DFT results

| formula | system | functional | remark | energy to move a solute from a substitutional site in bulk WSi₂ to the WSi₂ fracture surface (negative if bound) [eV] |
|---|---|---|---|---|
| Cu substituting for W at the coincidence interface of tetragonal WSi₂(110) with Si-terminated 3C-SiC(111) | area per solute 0.71 nm², supercell with 4:9 surface cells, rotation angle 0.2°, in-plane strains in SiC of -1.7% and -2.5% | r²SCAN | not checked against measurements; an idealized interface, with no sites tried inside the SiC | -3.18 |